Calculated properties

GGA-PBEsol predicts that Sc2AlN3 [No. 71] ((001) plane strained biaxially by +3%, remaining dimensions unchanged) has a theoretical band gap of 0.45 eV.
PET-OMAD-S (machine-learned potential) gives Al4Hf3C6 [No. 166] a volume per atom of 11.8 A^3/atom.
r²SCAN predicts that dhcp lanthanum (input structure in space group P63/mmc) has a bulk modulus of 23 GPa. When La (P63/mmc) is measured, the bulk modulus is 24.3 GPa (dhcp).
GGA-PBEsol predicts that BiVSe4 [Cmmm] has a heat of formation of -0.21 eV/atom.
optB88-vdW gives HfSe2 (hafnium diselenide) [No. 194] a volume per atom of 25.8 A^3/atom.
GGA-PBEsol gives a 2D sheet of TiS2 (titanium(IV) sulfide) (in the unit cell of TiSe2) a min. optical phonon freq. at Γ (imag. as negative) of 102.8 1/cm.
GGA-PBE gives In2AgZn [No. 225] a crystallographic density Dx of 7.604 g/cm^3, a mean nearest-neighbour distance of 3.057 Å, an a of 7.060 Å and an average distance from the In site to its 8 nearest neighbors of 3.057 Å.
GGA-PBEsol gives Sc5InN6 [No. 12] a heat of formation of -1.70 eV/atom.